Computed values

According to r²SCAN with HSE06 band edges, Co incorporated on the Ga sublattice (Co_Ga) in ordered Ga0.75Al0.25N (Pm) (Wyckoff position 1b at (0.0, 0.5, 0.5)) has a transition level above valence band (+2/+1) of 0.54 eV, a transition level below conduction band (+2/+1) of 3.18 eV, a transition level above valence band (+1/0) of 0.86 eV, a transition level below conduction band (+1/0) of 2.86 eV, a transition level above valence band (0/-1) of 2.06 eV and a transition level below conduction band (0/-1) of 1.66 eV. At the HSE06 level, a ZnLaAsO(0001) slab (R-3m) (top layer Zn, then As, from the bulk band edges) shows an ionization potential of 4.70 eV. At the r²SCAN level, a Fe4MnSiB2(101) slab (I4/mcm) (top layer half a plane of Si, then Fe) shows an outer atoms move out from slab middle (Si) of 0.08 Å. At the r²SCAN+U level, a dolomite-type CaCoC2O6(10-14) slab (top layer O, then O and C) shows a moment within spheres of topmost atoms (Co) of 2.60 μB. According to r²SCAN+rVV10, Nb2S9 (P-1) has an energy above hull of 26 meV/atom, a cohesive energy of 4.43 eV/atom and a density of 3.20 g/cm³. At the r²SCAN level, Si incorporated on the Hf sublattice paired with Si incorporated on the Hf sublattice (Si_Hf–Si_Hf) in ordered Hf0.5Zr0.5O2 (Pc) (ordered alloy structure) shows a binding energy (positive if they attract) (Si_Hf(0) + Si_Hf(+1) → Si_Hf–Si_Hf(+1)) of 1.14 eV and a binding energy (positive if they attract) (Si_Hf(0) + Si_Hf(0) → Si_Hf–Si_Hf(0)) of 0.98 eV. According to r²SCAN, a Cr2ScRbO8(10-12) slab (P-3m1) (top layer O, then O and CrO2, from the bulk band edges) has an electron affinity of 5.29 eV. At the r²SCAN+rVV10 with HSE06 band edges level, a vacancy (v_Te) in Te (R-3) (under the most favorable growth conditions for the defect) shows a formation energy with Fermi level in mid gap of 0.59 eV. At the r²SCAN with HSE06 band edges level, a missing K atom (v_K) in Zn4KP3 (R-3m) (under the most favorable growth conditions for the defect) shows a formation energy with Fermi level in mid gap of 0.20 eV. According to r²SCAN+rVV10, CuTeBr (P21/c) has a layer electron affinity of 5.38 eV, a layer thickness between outermost nuclei of 4.14 Å, a layer spacing in the crystal of 6.54 Å and a shortest contact between layers of 3.49 Å. At the r²SCAN+U level, V4MgO10 (P-1) shows a nearest neighbours (V–O) of 1.67 Å and a nearest neighbours (Mg–O) of 2.03 Å. According to r²SCAN+rVV10 with HSE06 band edges, a missing Cu atom (v_Cu) in ordered CuAlTe1.5Se0.5 (C2) (under the most favorable growth conditions for the defect) has a formation energy with Fermi level at valence band top (charge 0) of 0.70 eV and a formation energy with Fermi level at valence band top (charge -1) of 0.76 eV. At the r²SCAN level, an AlFe6Ge(112) slab (P4/mmm) (top layer AlFe6Ge, then AlFe6Ge) shows a surface energy of 1.98 J/m². At the r²SCAN+rVV10 with HSE06 band edges level, vanadium incorporated on the Sn sublattice in SnBaS3 (Pnma) (under the most favorable growth conditions for the defect) shows a formation energy with Fermi level in mid gap of 0.44 eV. At the r²SCAN+rVV10 level, PuIBr (C2/m) shows a net moment of 2.00 μB per atom. According to HSE06, a statistically disordered mixed crystal of Pt(Se1−xSx)2 (x = 0.257) (P-3m1) has a least direct gap at the points calculated of 1.11 eV. According to r²SCAN with HSE06 band edges, As incorporated on the Si sublattice (As_Si) in ordered CdSn0.5Si0.5P2 (I-4) has a zero phonon line (hole capture at charge 0) of 1.36 eV, a relaxation energy (hole capture at charge 0) of 0.22 eV, a mean phonon energy (hole capture at charge 0) of 34 meV, a lower bound on the Huang Rhys factor (hole capture at charge 0) of 6.4, a classical barrier to nonradiative capture (hole capture at charge 0) of 1.51 eV and an emission peak if radiative (hole capture at charge 0) of 1.15 eV. At the HSE06 level, a F antisite on the S site (F_S) in SrSbS2F (P-1) (site multiplicity 2, Wyckoff letter i, coordinates 0.22, 0.96, 0.19) (remark: further charges may be stable) shows a transition level above valence band (+1/-1) of 1.89 eV and a transition level below conduction band (+1/-1) of 0.17 eV. At the r²SCAN with HSE06 band edges level, Mg incorporated on the Na sublattice (Mg_Na) in TaNdNaKO5 (P4/nmm) (under the most favorable growth conditions for the defect) shows a formation energy with Fermi level in mid gap of -0.90 eV. According to r²SCAN, a PdZr2H2(101) slab (I4/mmm) (top layer Pd, then H and, on the other side, top layer H, then Zr) has a mean surface energy of 1.73 J/m² and a mean tensile surface stress averaged over directions of 1.9 N/m. At the r²SCAN+rVV10 with HSE06 band edges level, Ni incorporated on the Ge sublattice (Ni_Ge) in GeSb2Te4 (R3m) (under the most favorable growth conditions for the defect) shows a formation energy with Fermi level in mid gap of 1.04 eV. According to r²SCAN with HSE06 band edges, Te incorporated on the Sb sublattice (Te_Sb) in CoSbS3 (Pnma) (remark: further charges may be stable) has a transition level above valence band (+1/-1) of 0.70 eV and a transition level below conduction band (+1/-1) of 0.35 eV. According to r²SCAN with HSE06 band edges, F on O's site in MgCoBO4 (Pnma) (site 8d at 0.15 0.54 0.28) has an emission width at 300 K (hole capture at charge 0) of 0.65 eV. According to r²SCAN with HSE06 band edges, Sb on Sn's site in Cu2ZnSnS4 (I-42m) (in the growth that favours it most) has a formation energy with Fermi level in mid gap of 0.95 eV.